Calculated properties

Crystal, Case, Functional, Remark, Result
polar orthorhombic (Pca21) ZrO2, "(111) film, equibiaxial strain -1%, single domain, long axis labelled 1, polarization axis labelled 3 with its sense taken from the fluorite parent", r2SCAN+rVV10, not checked against measurements, "piezoelectric charge constant d33,f of a clamped film, perpendicular to the film plane -2.88 pm/V"
a-InGaZnO (In:Ga:Zn = 2:1:1), "O atom (bonded to 1 In and 3 Ga; 3.06 Å from the defect) at an O vacancy (charge 0; the missing O was bonded to 2 Ga and 1 Zn; nearest metals Zn at 1.5 Å, Ga at 1.6 Å, Ga at 2.3 Å, Ga at 2.5 Å and Ga at 3.4 Å)", r²SCAN, such values missed their lab check; a learned potential made the glass, C_Q(¹⁷O) -1.70 MHz; quadrupole asymmetry parameter η 0.81